{"formula": "0°-aligned MoSe2 homobilayer with a lateral offset midway between those of AbA BcB and AbA CaC stacking", "case": "-2% in-plane biaxial strain, sites labeled bottom to top, uppercase for anions and lowercase for cations", "xc": "optB86b-vdW", "remark": "not checked against measurements; sensitive to the choice of valence shells", "energy relative to AbA BcB stacking [meV per unit cell]": 15.16, "interlayer spacing between the facing atomic planes [Å]": 3.323}